Computed values

compound; space group; case; functional; remark; result
Zn3NiPt(001) surface; C2/c, #15; film thickness 6.4 Å; vdW-DF-cx; -; workfunction 4.4 eV
CuScBaTe2Se; Cmc21, #36; -; MACE-MPA-0 (machine-learned potential); -; "aggregate shear-wave velocity V_S 1.946 km s⁻¹; Debye temperature (elastic) 211.1 K"
VPt12Zn3; P4/mmm; Ni substituting for Pt (site 2 of 5), 4.17% Ni; DFT (r2SCAN); -; electronic density of states near the Fermi level (within about 0.4 eV) 0.772 states/eV per atom
K2LiNiF6; Fm-3m; -; DFT (r2SCAN); doubtful: the cell isn't fully relaxed; "electronic density of states near the Fermi level (within about 0.4 eV) 0.257 states/eV per atom; near-E_F spin polarization 99.54 %; maximum spin magnetic moment on a single atom 0.969 Bohr magnetons"